With r2SCAN meta-GGA, we obtain for ScRh6GeP3 in P-6 a density of states at the Fermi level of 0.44 per eV per atom.
With r2SCAN meta-GGA, we obtain for γ-brass Cd8Au5 a density of states at the Fermi level of 0.14 per eV per atom.
Calculations on SnCo6Y12 in Im-3, #204 with r2SCAN meta-GGA yield a density of states at the Fermi level of 0.53 per eV per atom.
Calculations on CuFeZrSc in F-43m, #216 with r2SCAN meta-GGA yield a density of states at the Fermi level of 0.88 per eV per atom.